| Compound | Space group | Case | Method | Remark | Result |
|---|---|---|---|---|---|
| CaRh3Ga2 | P6/mmm | - | r2SCAN meta-GGA | - | ΔHf -0.70 eV atom⁻¹ |
| rhombohedral BaAgAl₂ | R3̄m | - | DFT (PBEsol) | - | electronic density of states near the Fermi level (within about 0.2 eV) 0.800 states/eV per atom; average vF 4.094 10⁵ m/s |
| rhombohedral Sc₄RhPt₂Pd | R3̄m | - | DFT (PBEsol) | - | ΔHf -1.08 eV atom⁻¹ |
| monoclinic YScGe₂O₇ | C2 | - | DFT (PBEsol) | - | mh* (harmonic average over directions) 1.886 m0; G_VRH 41.06 GPa; aggregate Young's modulus Y (VRH) 111.5 GPa; Hill-averaged Poisson ratio 0.358; vL (polycrystal) 6.398 km/s |
| tetragonal V₅Mo₂ | I4/mmm | - | PET-OMat-S (machine-learned potential) | - | ΔHf -0.05 eV atom⁻¹ |
| trigonal SrPb₂As₂ | P3̄m1 | - | r2SCAN+D3(BJ) | - | calculated energy gap 0.39 eV |
| orthorhombic Mn₄IrPdNi₂ | Cmmm | under 10 GPa pressure | PBEsol+DMFT | - | maximum PM-phase persistent d-shell moment 1.907 Bohr magnetons; largest instantaneous d-shell moment m_inst 2.682 Bohr magnetons; QP mass enhancement 3.671 |
| α-oxygen | C2/m | under 3 GPa pressure | HSE06+D3 | - | cell volume per atom 14.2 Å³ per atom |
| Ta8Co | I4/mmm | -3% biaxial strain in the (001) plane | r2SCAN meta-GGA | - | strain perpendicular to the (001) plane 3.345 % |
| TaTiCo3Al3 | Pmm2 | - | DFT (PBEsol) | - | electronic density of states near the Fermi level (within about 0.2 eV) 0.767 states/eV per atom |
| tetragonal Mg₃SnSe₂Te₂ | P4/mmm | - | r2SCAN meta-GGA | - | cell volume per atom 25.4 Å³ per atom |
| orthorhombic Ba₄SbTe₂I | Fmmm | - | HSE06 hybrid DFT | - | cell parameter a 7.055 Å; unit-cell edge length c 14.28 Å; crystallographic density Dx 4.922 g cm⁻³; mean distance to the closest neighbouring atom 3.465 Å |
| orthorhombic FeCoPtAu₅ | Pmm2 | - | HSE06 hybrid DFT | - | electronic density of states near the Fermi level (within about 0.2 eV) 0.352 states/eV per atom; spin polarization around the Fermi energy -36.32 %; maximum local spin moment 3.432 Bohr magnetons |
| rhombohedral In₂Al₃BN₆ | R3 | - | r2SCAN meta-GGA | - | calculated minimum vertical band gap 1.899 eV |
| monoclinic BaSbAs | P2₁/m | - | MACE-MPA-0 (machine-learned potential) | - | ΔHf -0.78 eV atom⁻¹ |
| orthorhombic Fe₅RuPd₄ | Cmmm | -2% equibiaxial strain in (100) | DFT (PBEsol) | - | net spin moment 1.46 Bohr magnetons per atom |
| monoclinic BaSr₃Pt₄Te₄ | C2/m | - | DFT (PBEsol) | - | cell volume per atom 26.3 Å³ per atom |
| plutonium trichloride (PuCl₃) | - | nanosheet | LDA+U+SOC | - | maximum local spin moment 4.698 Bohr magnetons; largest orbital moment magnitude on any atom 1.728 Bohr magnetons |
| rhombohedral MgAl₂SnO₆ | R3 | - | SCAN+rVV10 | doubtful: it includes the strain energy of another functional's geometry | ΔHf -2.90 eV atom⁻¹ |
| rhombohedral Cu₂MoBr₆ | R3̄ | - | PBEsol+DMFT | - | maximum PM-phase persistent d-shell moment 2.125 Bohr magnetons; largest instantaneous d-shell moment m_inst 2.602 Bohr magnetons |
| monoclinic Sn₂C₇Si | Cm | - | PET-OMAD-S (machine-learned potential) | - | G_VRH 123.7 GPa; aggregate Young's modulus Y (VRH) 306.1 GPa; Hill-averaged Poisson ratio 0.238; vL (polycrystal) 7.940 km/s; polycrystalline shear wave velocity 4.656 km/s; Debye temperature ΘD from the average sound velocity 709.1 K |
| rhombohedral Ga₄Al₂PSb₅ | R3 | -4.5% equibiaxial strain in (101̄0) | r2SCAN meta-GGA | - | cell volume per atom 25.9 Å³ per atom |
| In4AlP2Sb3 | Imm2 | - | r2SCAN meta-GGA | - | mh* (harmonic average over directions) 0.086 m0; G_VRH 27.86 GPa; aggregate Young's modulus Y (VRH) 71.46 GPa; Hill-averaged Poisson ratio 0.282; Vickers hardness (empirical model) 4.207 GPa |
| rhombohedral Sb₃S₄ | R3̄m | - | DFT-LDA | - | cell volume per atom 23.2 Å³ per atom |